First-principles data

HSE06 predicts that a pair made of Mg substituting for Al and Si substituting for Al in alpha-Al2O3 (charge +1, spin 1/2, about C1 symmetry, nucleus: Al with 6 O at 1.85 to 1.95 Å, 1.94 Å from the atom with the most spin) (remark: the isotropic part lacks core polarization) has an isotropic ²⁷Al hyperfine coupling a of -14.9 MHz and an axial ²⁷Al hyperfine coupling b (A∥ = a + 2b) of 0.96 MHz.
HSE06 predicts that a pair made of B substituting for Al and Mg substituting for Al in wurtzite AlN [P63mc] (charge 0, spin 1/2, about Cs symmetry, nucleus: Al with 4 N at 1.87 to 1.90 Å, 1.9 Å from the atom with the most spin) (remark: the isotropic part lacks core polarization) has an isotropic ²⁷Al hyperfine coupling a of -25.2 MHz and an axial ²⁷Al hyperfine coupling b (A∥ = a + 2b) of 1.41 MHz.